When Pd4SnTe (space group Cmcm, No. 63) is calculated with DFT (r2SCAN), the imaginary part of the interband dielectric function at 0.5 eV is 68, the imaginary part of the interband dielectric function at 0.75 eV is 74, the imaginary part of the interband dielectric function at 1 eV is 52, the imaginary part of the interband dielectric function at 1.25 eV is 37, the imaginary part of the interband dielectric function at 1.5 eV is 26 and the imaginary part of the interband dielectric function at 2 eV is 15.
We ran DFT (r2SCAN) on Ca5In2Sn (space group I4/mcm, No. 140) and found that its imaginary part of the interband dielectric function at 3 eV is 4.7 and its imaginary part of the interband dielectric function at 5 eV is 5.0.
When Ti2WAu (space group P4/mmm, No. 123) is calculated with DFT (r2SCAN), the imaginary part of the interband dielectric function at 3 eV is 16 and the imaginary part of the interband dielectric function at 5 eV is 10.
When Ag5Zn4Ga (space group P4/mmm) is calculated with DFT (r2SCAN), the imaginary part of the interband dielectric function at 0.5 eV is 66, the imaginary part of the interband dielectric function at 0.75 eV is 33, the imaginary part of the interband dielectric function at 1 eV is 16, the imaginary part of the interband dielectric function at 1.25 eV is 12, the imaginary part of the interband dielectric function at 1.5 eV is 12 and the imaginary part of the interband dielectric function at 2 eV is 13.
When LaCuPF (space group P4/nmm) is calculated with DFT (r2SCAN), the imaginary part of the interband dielectric function at 0.5 eV is 8.5, the imaginary part of the interband dielectric function at 0.75 eV is 4.8, the imaginary part of the interband dielectric function at 1 eV is 3.3, the imaginary part of the interband dielectric function at 1.25 eV is 2.5, the imaginary part of the interband dielectric function at 1.5 eV is 2.1 and the imaginary part of the interband dielectric function at 2 eV is 9.3.
We ran DFT (r2SCAN) on Ti2MnIr (space group P4/mmm, No. 123) and found that its imaginary part of the interband dielectric function at 0.5 eV is 20, its imaginary part of the interband dielectric function at 0.75 eV is 15, its imaginary part of the interband dielectric function at 1 eV is 22, its imaginary part of the interband dielectric function at 1.25 eV is 26, its imaginary part of the interband dielectric function at 1.5 eV is 31 and its imaginary part of the interband dielectric function at 2 eV is 46.
When YRhGe3 (space group P2/m, No. 10) is calculated with DFT (r2SCAN), the imaginary part of the interband dielectric function at 3 eV is 15 and the imaginary part of the interband dielectric function at 5 eV is 9.9.
We ran DFT (r2SCAN) on BaSrSn6 (space group P-6m2, No. 187) and found that its imaginary part of the interband dielectric function at 0.5 eV is 53, its imaginary part of the interband dielectric function at 0.75 eV is 31, its imaginary part of the interband dielectric function at 1 eV is 21, its imaginary part of the interband dielectric function at 1.25 eV is 15, its imaginary part of the interband dielectric function at 1.5 eV is 16 and its imaginary part of the interband dielectric function at 2 eV is 23.
When HfNb4Ir5 (space group P4/mmm, No. 123) is calculated with DFT (r2SCAN), the imaginary part of the interband dielectric function at 3 eV is 28 and the imaginary part of the interband dielectric function at 5 eV is 13.
When RhPdPtCu (space group P4mm) is calculated with DFT (r2SCAN), the imaginary part of the interband dielectric function at 3 eV is 13 and the imaginary part of the interband dielectric function at 5 eV is 4.9.
When SnGe (space group P63mc, No. 186) is calculated with DFT (r2SCAN), the imaginary part of the interband dielectric function at 0.5 eV is 2.7, the imaginary part of the interband dielectric function at 0.75 eV is 3.0, the imaginary part of the interband dielectric function at 1 eV is 3.1, the imaginary part of the interband dielectric function at 1.25 eV is 3.5, the imaginary part of the interband dielectric function at 1.5 eV is 7.6 and the imaginary part of the interband dielectric function at 2 eV is 11.
When TaCuAu4 (space group P4/mmm) is calculated with DFT (r2SCAN), the imaginary part of the interband dielectric function at 0.5 eV is 73, the imaginary part of the interband dielectric function at 0.75 eV is 67, the imaginary part of the interband dielectric function at 1 eV is 46, the imaginary part of the interband dielectric function at 1.25 eV is 27, the imaginary part of the interband dielectric function at 1.5 eV is 20 and the imaginary part of the interband dielectric function at 2 eV is 13.
We ran DFT (r2SCAN) on Nb3PSe3 (space group P63/m, No. 176) and found that its imaginary part of the interband dielectric function at 0.5 eV is 33, its imaginary part of the interband dielectric function at 0.75 eV is 19, its imaginary part of the interband dielectric function at 1 eV is 19, its imaginary part of the interband dielectric function at 1.25 eV is 22, its imaginary part of the interband dielectric function at 1.5 eV is 23 and its imaginary part of the interband dielectric function at 2 eV is 11.
We ran DFT (r2SCAN) on Sr5Pd2Ag (space group I4/mcm, No. 140) and found that its imaginary part of the interband dielectric function at 0.5 eV is 55, its imaginary part of the interband dielectric function at 0.75 eV is 35, its imaginary part of the interband dielectric function at 1 eV is 26, its imaginary part of the interband dielectric function at 1.25 eV is 18, its imaginary part of the interband dielectric function at 1.5 eV is 17 and its imaginary part of the interband dielectric function at 2 eV is 11.
We ran r²SCAN+rVV10 on CuC5O2N2H3Br (space group Pmc21) and found that its imaginary part of the interband dielectric function at 0.5 eV is 0.54, its imaginary part of the interband dielectric function at 0.75 eV is 0.15, its imaginary part of the interband dielectric function at 1 eV is 0.03, its imaginary part of the interband dielectric function at 1.25 eV is 0.00, its imaginary part of the interband dielectric function at 1.5 eV is 0.09 and its imaginary part of the interband dielectric function at 2 eV is 0.85.
We ran DFT (r2SCAN) on TiV5Au2 (space group P-4m2) and found that its imaginary part of the interband dielectric function at 0.5 eV is 95, its imaginary part of the interband dielectric function at 0.75 eV is 62, its imaginary part of the interband dielectric function at 1 eV is 47, its imaginary part of the interband dielectric function at 1.25 eV is 42, its imaginary part of the interband dielectric function at 1.5 eV is 38 and its imaginary part of the interband dielectric function at 2 eV is 29.
When TiCu2Au2 (space group C2/m, No. 12) is calculated with DFT (r2SCAN), the imaginary part of the interband dielectric function at 0.5 eV is 36, the imaginary part of the interband dielectric function at 0.75 eV is 27, the imaginary part of the interband dielectric function at 1 eV is 29, the imaginary part of the interband dielectric function at 1.25 eV is 36, the imaginary part of the interband dielectric function at 1.5 eV is 34 and the imaginary part of the interband dielectric function at 2 eV is 21.
When LiYGa4 (space group P-6m2, No. 187) is calculated with DFT (r2SCAN), the imaginary part of the interband dielectric function at 0.5 eV is 7.2, the imaginary part of the interband dielectric function at 0.75 eV is 7.3, the imaginary part of the interband dielectric function at 1 eV is 9.6, the imaginary part of the interband dielectric function at 1.25 eV is 23, the imaginary part of the interband dielectric function at 1.5 eV is 41 and the imaginary part of the interband dielectric function at 2 eV is 35.
We ran DFT (r2SCAN) on CoGa2Al6 (space group P-62m, No. 189) and found that its imaginary part of the interband dielectric function at 3 eV is 31 and its imaginary part of the interband dielectric function at 5 eV is 4.4.
When Ni2Rh2AsP (space group P4mm, No. 99) is calculated with DFT (r2SCAN), the imaginary part of the interband dielectric function at 0.5 eV is 12, the imaginary part of the interband dielectric function at 0.75 eV is 18, the imaginary part of the interband dielectric function at 1 eV is 23, the imaginary part of the interband dielectric function at 1.25 eV is 29, the imaginary part of the interband dielectric function at 1.5 eV is 30 and the imaginary part of the interband dielectric function at 2 eV is 24.
We ran DFT (r2SCAN) on Ba2AgZn3Al4 (space group P-4m2, No. 115) and found that its imaginary part of the interband dielectric function at 0.5 eV is 48, its imaginary part of the interband dielectric function at 0.75 eV is 31, its imaginary part of the interband dielectric function at 1 eV is 24, its imaginary part of the interband dielectric function at 1.25 eV is 20, its imaginary part of the interband dielectric function at 1.5 eV is 19 and its imaginary part of the interband dielectric function at 2 eV is 20.
When Ta3Nb2W (space group P21/m, No. 11) is calculated with DFT (r2SCAN), the imaginary part of the interband dielectric function at 0.5 eV is 90, the imaginary part of the interband dielectric function at 0.75 eV is 33, the imaginary part of the interband dielectric function at 1 eV is 15, the imaginary part of the interband dielectric function at 1.25 eV is 12, the imaginary part of the interband dielectric function at 1.5 eV is 12 and the imaginary part of the interband dielectric function at 2 eV is 15.
We ran DFT (r2SCAN) on Nd2MgNi2 (space group P4/mbm, No. 127) and found that its imaginary part of the interband dielectric function at 3 eV is 11 and its imaginary part of the interband dielectric function at 5 eV is 4.6.
When Tl4PoSe5 (space group I4/m) is calculated with r²SCAN+rVV10, the imaginary part of the interband dielectric function at 0.5 eV is 58, the imaginary part of the interband dielectric function at 0.75 eV is 27, the imaginary part of the interband dielectric function at 1 eV is 19, the imaginary part of the interband dielectric function at 1.25 eV is 13, the imaginary part of the interband dielectric function at 1.5 eV is 18 and the imaginary part of the interband dielectric function at 2 eV is 27.
When AgAl (space group Pmmn, No. 59) is calculated with DFT (r2SCAN), the imaginary part of the interband dielectric function at 0.5 eV is 41, the imaginary part of the interband dielectric function at 0.75 eV is 38, the imaginary part of the interband dielectric function at 1 eV is 41, the imaginary part of the interband dielectric function at 1.25 eV is 59, the imaginary part of the interband dielectric function at 1.5 eV is 41 and the imaginary part of the interband dielectric function at 2 eV is 27.
When Sc2Mg2Fe (space group I4/mmm, No. 139) is calculated with DFT (r2SCAN), the imaginary part of the interband dielectric function at 0.5 eV is 58, the imaginary part of the interband dielectric function at 0.75 eV is 36, the imaginary part of the interband dielectric function at 1 eV is 31, the imaginary part of the interband dielectric function at 1.25 eV is 31, the imaginary part of the interband dielectric function at 1.5 eV is 33 and the imaginary part of the interband dielectric function at 2 eV is 19.
We ran DFT (r2SCAN) on ZrNb4Ru5 (space group P4/mmm, No. 123) and found that its imaginary part of the interband dielectric function at 3 eV is 28 and its imaginary part of the interband dielectric function at 5 eV is 18.
We ran DFT (r2SCAN) on Y2RuCu3Ga4 (space group P-4m2, No. 115) and found that its imaginary part of the interband dielectric function at 3 eV is 9.4 and its imaginary part of the interband dielectric function at 5 eV is 8.4.
We ran DFT (r2SCAN) on LaRhGa11 (space group C2/m) and found that its imaginary part of the interband dielectric function at 3 eV is 18 and its imaginary part of the interband dielectric function at 5 eV is 6.4.
We ran DFT (r2SCAN) on V4MnRu5 (space group P4/mmm, No. 123) and found that its imaginary part of the interband dielectric function at 0.5 eV is 72, its imaginary part of the interband dielectric function at 0.75 eV is 44, its imaginary part of the interband dielectric function at 1 eV is 41, its imaginary part of the interband dielectric function at 1.25 eV is 42, its imaginary part of the interband dielectric function at 1.5 eV is 40 and its imaginary part of the interband dielectric function at 2 eV is 40.
We ran DFT (r2SCAN) on CaAg3Ga2 (space group P6/mmm, No. 191) and found that its imaginary part of the interband dielectric function at 3 eV is 4.9 and its imaginary part of the interband dielectric function at 5 eV is 4.9.
We ran DFT (r2SCAN) on ErTc2 (space group P63/mmc) and found that its imaginary part of the interband dielectric function at 3 eV is 18 and its imaginary part of the interband dielectric function at 5 eV is 8.2.